DFT results

1. InGeTe3 [P-31m], sheet, 1 layer: r2SCAN+D3(BJ) (remark: doubtful) hole mass (harmonic mean over directions) 0.276 m_e
2. MgI2 [R-3m], sheet, 1 layer: r2SCAN+D3(BJ) hole mass (harmonic mean over directions) 0.620 m_e
3. CsBr2 [C2/m]: r²SCAN formation energy -1.5 eV per atom
4. TaMo2S3Se3 [Cm]: r2SCAN+rVV10 (remark: doubtful: it includes the strain energy of another functional's geometry) formation energy -1.0 eV per atom
5. tetragonal CrFe3Ir4 (100) surface [I4/mmm], slab thickness = 7.5 Å: GGA-PBEsol (remark: doubtful) mean distance to the nearest neighbour 2.511 Å, distance between the film's outermost nuclei 5.521 Å, shortest distance between two atoms 2.487 Å
6. ThSi2-type yttrium disilicide (110) surface, slab thickness = 11.1 Å: PET-OMAD-S (machine-learned potential) surface energy 0.9 J/m²
7. AuCu5Sn4 [P1], neutral Cu interstitial, 30-atom cell, from the pure elements: HSE (remark: doubtful: it includes the strain energy of another functional's geometry) formation energy 0.1 eV
8. Pb4SSe2Te [P4/mmm], (110) surface, 15.4 Å film: r2SCAN+rVV10 (remark: doubtful) surface energy 0.3 J/m²
9. tetragonal Ti4Ag3 (110) surface [I4/mmm], slab thickness = 10.2 Å: r2SCAN+rVV10 work function 4.0 eV
10. orthorhombic Mg2Cd3Se2Te3 [Imm2], neutral Cd vacancy defect (VCd) (site 1 of 3), 30-atom simulation cell: r²SCAN (remark: doubtful: the moment doesn't fit the electron count, so bands are partly filled on this k-mesh) net spin moment of the cell 1.51 μB, largest spin moment on one atom 0.293 μB
11. monoclinic Tl2HfSe3 [P2_1/m]: DFT-LDA computed smallest direct gap 0.621 eV
12. cubic PtAg3 [Pm-3m], Pd atom occupying a Pt lattice site (PdPt), on 1 of 8 sublattice sites: HSE substitution energy -0.4 eV
13. tetragonal BaPtGaSn2 [I4mm]: GGA-PBEsol lattice constant a 4.752 Å, lattice constant c 10.88 Å
14. stannite Cu2CdGeTe4: HSE computed gap between filled and empty levels 0.634 eV
15. tetragonal Ti5In4Ga [P4/mmm]: SevenNet-0 (machine-learned potential) shear modulus (Hill average) 20.05 GPa, Young's modulus (Hill average) 56.46 GPa, elastic constant C11 108.0 GPa, elastic constant C12 97.14 GPa, elastic constant C13 91.94 GPa, elastic constant C33 148.8 GPa
16. La4Zn3Ga [R-3m]: GGA-PBEsol lowest optical phonon at the zone centre (negative if imaginary) 61.82 cm⁻¹
17. hexagonal Y3Rh2Au3 [P-62m]: MACE-MPA-0 (machine-learned potential) lowest optical phonon at the zone centre (negative if imaginary) 63.50 cm⁻¹
18. tetragonal TiTa2Mo3 [P4/mmm]: v2-sregTM computed band gap 0.0 eV
19. tetragonal Mg3Ag12Al [P4/mmm], neutral native Al interstitial (Al_{i}), 32-atom simulation cell: r²SCAN (remark: doubtful) density of states within about 0.4 eV of the Fermi level 0.303 states/eV per atom
20. monoclinic HfSn3S5Se3 [Pm], two-dimensional (2D) nanosheet, number of layers: 2: HISS computed band gap 1.3 eV
21. monoclinic Ca3Hf2TaN6 [C2/m], Sn atom occupying a Hf lattice site (SnHf), on 1 of 6 sublattice sites: r²SCAN (remark: doubtful) substitution energy 5.6 eV
22. Sn3Si3N8 [C2], Ga substituting for Si (site 2 of 2), 1 in 6: BEEF-vdW computed widest gap near the Fermi level 1.243 eV, computed gap between filled and empty levels 0.000 eV
23. NiAs-type AlAs [P63/mmc]: r²SCAN density of states within about 0.4 eV of the Fermi level 0.180 states/eV per atom
24. hexagonal LaC8 (10-11) surface [P6/mmm], slab thickness = 9.5 Å: HSE computed band gap 0.0 eV